At the HISS level, orthorhombic Y$_{3}$Ir$_{2}$Pd (Cmmm) shows a bulk modulus B$_{0}$ of 126 GPa.

According to PET-OMAD-S (machine-learned potential), rhombohedral CdHg$_{3}$Se$_{3}$Te (R3m) has a bulk modulus B$_{0}$ of 47 GPa.

At the DFT (PBEsol) level, tetragonal Ta$_{4}$FeZn (P4/mcc) shows a bulk modulus B$_{0}$ of 203 GPa.

According to PET-MAD-S 1.6 (machine-learned potential), rhombohedral InGa$_{4}$As$_{2}$Sb$_{3}$ (R3m) has a bulk modulus B$_{0}$ of 53 GPa.

According to DFT (r2SCAN), orthorhombic ScFe$_{2}$SiC (Cmcm) has a bulk modulus B$_{0}$ of 202 GPa.

At the SevenNet-l3i5 (machine-learned potential) level, tetragonal FePd$_{8}$ (I4/mmm) shows a bulk modulus B$_{0}$ of 156 GPa.

In experiments on BiVO4 (C2/c), the bulk modulus is 150 GPa. At the DFT (PBEsol) level, tetragonal zircon BVO shows a bulk modulus B$_{0}$ of 121 GPa.

According to PET-MAD-S 1.6+D3(BJ) (machine-learned potential), monoclinic Sb$_{6}$S$_{2}$Te$_{7}$ (C2/m) has a bulk modulus B$_{0}$ of 27 GPa.

According to DFT (PBEsol), WMoGe2 (P-6m2) has a bulk modulus B$_{0}$ of 205 GPa.

According to SevenNet-0 (machine-learned potential), tetragonal LiCuAg$_{2}$ZrSe$_{4}$ (P$\bar{4}$2m) has a bulk modulus B$_{0}$ of 35 GPa.

According to MACE-MPA-0 (machine-learned potential), InAlGa3BP6 (Cm, no. 8) has a bulk modulus B$_{0}$ of 81 GPa.

According to PET-OMat-S (machine-learned potential), tetragonal Fe$_{13}$Sn$_{2}$Ge (P4/mmm) has a bulk modulus B$_{0}$ of 119 GPa.